formula, space group, case, method, distance of its best site from the core's centre [Å]
Nb, #229, "substitutional Zn on the Nb site at the 1/2⟨111⟩ edge dislocation, slip vector 1/2⟨111⟩ on (110), line sense along ⟨112⟩, one defect per 8.0 Å of dislocation length", PBEsol, 0.8